Yb2GaSi (space group Amm2) by DFT (PBEsol) => B0 59 GPa
LiNi3B2 (space group P6_222) by r2SCAN meta-GGA => B0 195 GPa
Ac2CTe (space group R-3m) by r2SCAN meta-GGA => B0 66 GPa
BaAgCuGeTe4 (space group P3_1) by r2SCAN meta-GGA => B0 35 GPa
NiPd2O3 (space group Cccm) by r²SCAN+U => B0 171 GPa
ThIrSb (space group Pnma) by r2SCAN meta-GGA => B0 136 GPa
Ag2BeSiTe4 (space group I-4) by r²SCAN+rVV10 => B0 53 GPa
Sr3LaTi4N8 (space group Pmm2) by r2SCAN meta-GGA => B0 138 GPa
MnFeB6 (space group P-6m2) by r2SCAN meta-GGA => B0 219 GPa
YInO3 (space group P6_3cm) by r2SCAN meta-GGA => B0 158 GPa
HfTaCAs (space group P63mc) by r2SCAN meta-GGA => B0 208 GPa
NbVO5 (space group P4/nmm) by r2SCAN meta-GGA => B0 73 GPa
Sc2Fe3Co (space group P4_332) by r2SCAN meta-GGA => B0 127 GPa
Li5Sn2Bi (space group P4/mmm) by r²SCAN+rVV10 => B0 36 GPa
AlSi3Te6 (space group P312) by r²SCAN+D4 => B0 28 GPa
ZnGaAlSiN4 (space group Pc) by r²SCAN+rVV10 => B0 212 GPa
ZnTiN2 (space group P-4m2) by r2SCAN meta-GGA => B0 176 GPa
Li2Cu4GeSi (space group P4/mmm) by r2SCAN meta-GGA => B0 108 GPa
Zr6NbN8 (space group Fm-3m) by DFT (PBEsol) => B0 245 GPa
Ag4Au3Zn (space group P4/mmm) by r2SCAN meta-GGA => B0 124 GPa
CsMo2O6 (space group R3m) by r²SCAN+rVV10 => B0 98 GPa
AcRh3O6 (space group C2/m) by r2SCAN meta-GGA => B0 138 GPa
GaAl4As5 (space group P3m1) by r²SCAN+rVV10 => B0 77 GPa
MnSi6C5N2 (space group Cmc2_1) by r2SCAN meta-GGA => B0 214 GPa